{"formula": "the gas-phase dissociation Al(NMe2)⁺ → Al⁺ + NMe2", "xc": "ωB97M-V//ωB97X-D3(BJ)", "remark": "not checked against measurements", "dissociation energy D_0 [eV]": 1.75}
{"formula": "gas-phase fragmentation of the BOBr⁻ anion to BBr⁻ and atomic oxygen", "xc": "ωB97M-V//ωB97X-D3(BJ)", "remark": "not checked against measurements", "dissociation energy D_0 [eV]": 8.55}